1. intermetallic HfLi₂Au₂Hg (No. 8): PBEsol heat of formation -0.35 eV/atom
2. intermetallic ScRe₂ (No. 194): MACE-MPA-0 (machine-learned potential) heat of formation -0.34 eV/atom
3. palladium carbide Pd₃C (No. 182): PET-OMAD-S (machine-learned potential) heat of formation 0.14 eV/atom
4. intermetallic Co₂Al (No. 65): r2SCAN-L (remark: doubtful: it includes the strain energy of another functional's geometry) heat of formation -0.35 eV/atom